Simulation summary

We ran r²SCAN+rVV10 on Ag3Co2InRu4 (No. 38) (on the lattice of Co2InAg3Cu4) and found that its magnetic moment per atom is 0.88 μB per atom.
We ran PBEsol on Ni3Pd8Pt (No. 1) and found that its magnetic moment per atom is 0.45 μB per atom.
When Bi3O2S4Sb (No. 8) (at 4.5 GPa) is calculated with r2SCAN, the CBM effective mass is 0.27 mₑ.
When MnPt2Co3 (C2/m) is calculated with MACE-MPA-0 (machine-learned potential), the cell volume per atom is 13.0 Å³ per atom.
We ran TASK on CaPb2Te3 (Immm) (+1% uniaxial strain along [010], other dimensions held) (remark: doubtful) and found that its CBM effective mass is 0.19 mₑ.
We ran PBEsol on GeMn2 (No. 194) (-3% uniaxial strain along [0001]) and found that its average transverse strain is 0.230 %.
We ran r2SCAN on BiI6MgTl (No. 149) and found that its E_form is -0.95 eV atom⁻¹.
When LaCu3O4 (Pm-3n) (at 8 GPa) is calculated with HSEsol+SOC, the near-Fermi-level density of states (DOS, window half-width ≈ 0.4 eV) is 0.293 states/eV per atom.